α-cristobalite SiO2(101) with 4.9 F per nm², ligand transfer F* + Si(CH3)3(OCH3) → OCH3* + SiF(CH3)3, which hands OCH3 to a top Si atom (originally bonded to 3 O and 1 F), 1.63 nm² cell; ωB97M-V//r2SCAN+rVV10 (remark: not checked against measurements); adsorption energy before reaction (negative if bound): -0.48 eV; reaction energy (from the separated reactants to the separated products): -0.29 eV; reaction energy (from the separated reactants to the adsorbed products, before desorption): -0.63 eV; desorption energy of the gaseous product: 0.34 eV
clean (001) surface of germanium with 2×1 periodicity, reaction SbH3(g) → SbH2* + H* (dissociative adsorption; SbH2 goes to the Ge atom and H to the Sn atom) at neighbouring atoms of two dimers in one row (bare Ge and bare Sn), surface supercell of 2.56 nm²; r2SCAN+rVV10 (remark: not checked against measurements); adsorption energy before reaction (negative if bound): -0.80 eV; reaction energy (from the separated reactants to the product): -1.33 eV